Calculated properties

Q: What does HSE06//r2SCAN+rVV10 give for the removal of one surface atom as GaCl3(g) on OH-terminated a-InGaZnO4 (rearranged) after substitution of Cl for 3.4 OH per nm² (1.16 nm² supercell) (remark: not checked against measurements; a rebuilt layer, which a real surface needn't reach; an upper bound; one patch of a glass that a learned potential made)?
A: The removal energy (at the easiest site found, with any ligands taken from the surface) is 4.81 eV.

Q: What does r²SCAN give for Ge_Si–F_i in alpha-quartz SiO2 [P3_221, trigonal] (charge -1, atom: O with 1 Si at 1.62 Å and 1 Ge at 1.79 Å, 1.8 Å from the defect)?
A: The Bader charge of O (ground state) is -1.46 e and the change in the Bader charge of O (from the perfect crystal) is 0.17 e.